We ran harmonic transition-state theory on r2SCAN+rVV10//rev-vdW-DF2 on the reaction CH3NCHC(CH2)OH* → CH3NCHC(CH2)O* + H* on Ni-terminated δ-Ni2Si(100) (axes b < a < c) (remark: the same calculation in rev-vdW-DF2 missed its lab check on barriers) and found that its log10 of the forward rate constant in s⁻¹ at 200 °C is 3.9, its log10 of the forward rate constant in s⁻¹ at 300 °C is 5.4, its log10 of the forward rate constant in s⁻¹ at 400 °C is 6.4, its log10(k_rev/s⁻¹) at 300 °C, per site at unit coverages is 1.6 and its log₁₀ of the surface reaction probability per collision from the gas phase at 300 °C is 0.0. When an In atom (neighbours O at 2.10, 2.15, 2.15, 2.16 and 2.22 Å; nearest metal Zn at 2.99 Å; 4.89 Å from the defect) at an O vacancy (charge +1; the missing O was bonded to 1 In and 3 Zn; nearest metals Zn at 2.0 Å, Zn at 2.2 Å, In at 2.4 Å, Zn at 2.8 Å and Zn at 3.4 Å) in amorphous In-Zn mixed oxide with a molar In-to-Zn ratio of 1:3 is calculated with r²SCAN (remark: not checked against measurements; a learned potential made the glass; it may ionize in a larger cell; this method's Ga and In couplings were 30 to 70% too small in two measured radicals; the isotropic part lacks core polarization; this form is never the stable one in HSE06), the Fermi contact term for ¹¹⁵In is 74.5 MHz, the principal hyperfine parameter Aii of ¹¹⁵In (smallest in magnitude) is 74.2 MHz, the principal hyperfine parameter Aii of ¹¹⁵In (second largest in magnitude) is 74.5 MHz and the principal ¹¹⁵In hyperfine coupling constant of greatest magnitude is 74.8 MHz. We ran HSE06 on r2SCAN geometries on an O atom (bonded to 2 In and 2 Zn; 2.67 Å from the defect) at an O vacancy holding one H (charge +1; as H on metal; the missing O was bonded to 2 In and 1 Zn; nearest metals Zn at 1.9 Å, In at 2.1 Å, In at 2.3 Å, Ga at 3.2 Å and Ga at 3.3 Å) in InGaZnO4 quenched into the amorphous state at 270 K ps⁻¹ (remark: such values missed their lab check; a learned potential made the glass) and found that its C_Q (e²qQ/h) of ¹⁷O is 3.31 MHz. When a Zn atom (bonded to 4 O; 2.62 Å from the defect) at an O vacancy (charge +2; the missing O was bonded to 1 In, 1 Ga and 2 Zn; nearest metals Zn at 2.4 Å, In at 2.4 Å, Zn at 2.6 Å, Ga at 2.8 Å and Ga at 3.6 Å) in amorphous indium gallium zinc oxide with an atomic ratio of In:Ga:Zn = 1:1:2 is calculated with LAK on r2SCAN geometries (remark: such values missed their lab check; a learned potential made the glass; includes a lasting rearrangement of the glass), the C_Q(⁶⁷Zn) is -28.5 MHz. When oxygen interstitial defect in a-In-Zn-O, In/Zn = 2/1 (at a site where it rests at charge 0 as a peroxide ion, with O bonded to Zn at 2.02 Å, In at 2.31 Å, and O bonded to In at 2.12 Å, Zn at 2.15 Å, Zn at 2.16 Å, Fermi level at the conduction band minimum, against ½O2) is calculated with HSE06 (relaxed in HSE06) (remark: a learned potential made the glass; not checked against measurements, and a related check on crystals missed; one site in one model; a lower form of another sort isn't counted), the E^f (q = -1) is 0.85 eV. When the band of the in-plane vibration of H bonded to three Ru (the higher in wavenumber of 2 such; one mode per cell) at the reacting site after the step EtSH → SEt* + H* (EtSH dissociates at a bond to H) on Ru(0001) with no preadsorbed species (in-plane cell area of 1.0 nm²) is calculated with GGA-PBEsol (remark: such values missed their lab check in r2SCAN+rVV10; the product may have lower forms), the ω_harm is 843 cm-1. We ran ωB97M-V/SMD//B3LYP-D4 on the intermediate in the aqueous cleavage of the Si-O bond of Si(OH)3-OSiF3 (a cluster model of SiO2) by OH⁻ (3 further explicit waters, etchant at 1 mol/L, associative path; at this point: adduct) and found that its Wiberg index of the scissile Si–O bond to the leaving group is 0.44, its charge of the central Si in Knizia's intrinsic atomic orbital scheme is 1.87 e and its IAO atomic charge on the departing O atom is -1.05 e. We ran RPBE on rescaled rev-vdW-DF2 geometries on an interstitial C atom beneath the NbSi2(10-12) surface with Si termination (energetically most favourable site up to 2.15 Å into the slab, at 1.0 C atoms per square nanometre) (remark: the same calculation in rev-vdW-DF2 missed its lab check on pure metals; a host atom moved far off its site) and found that its E_abs(C) relative to gas-phase CH4 minus 2 H2 (negative = energetically favorable) is 2.80 eV and its E − E(C on surface) is 0.59 eV. When Mo_i in c-In2O3 is calculated with DD-RSH-CAM (remark: this charge state isn't settled), the dNN(Mo–O) at q = +6 is 1.81 Å, the dNN(Mo–O) at q = +5 is 1.80 Å, the dNN(Mo–O) at q = +4 is 1.92 Å and the dNN(Mo–O) at q = +3 is 2.09 Å. When a Ga atom (neighbours O at 1.84, 1.86, 1.96 and 1.99 Å; nearest metal Zn at 2.58 Å; 1.98 Å from the defect) at an O vacancy (charge +1; the missing O was bonded to 1 Ga and 2 Zn; nearest metals Zn at 1.5 Å, Ga at 2.0 Å, Zn at 2.8 Å, Ga at 3.0 Å and Zn at 3.1 Å) in amorphous Ga-Zn oxide (Ga:Zn = 2:1) is calculated with LAK on r2SCAN geometries (remark: a learned potential made the glass; this form is never the stable one in HSE06), the site-projected s spin magnetisation (PAW sphere) is 0.035 electrons, the p-projected spin density integrated over the atomic PAW sphere is 0.066 electrons and the d-projected spin population within the atomic PAW sphere is 0.018 electrons. When MoOCl4 adsorbed on a full inhibitor layer of butylphosphonic acid (bound by BuPO3H2 → PC4H10O3* + ½ H2; 5.9 per nm²), less one molecule per cell, on Mo (110), bare (A = 1.54 nm² per cell) is calculated with rev-vdW-DF2//r2SCAN+rVV10 (remark: not checked against measurements; the adsorbed precursor is ionized, so this holds only at about one per cell; the reference layer relaxed to a lower form), the molecular adsorption energy (negative if bound) is -2.18 eV. When the Σ33 (441)[1-10] symmetric tilt grain boundary in CsCl-type RuAl is calculated with r²SCAN (remark: not checked against measurements; may not be converged), the W_sep is 3.50 J m-2.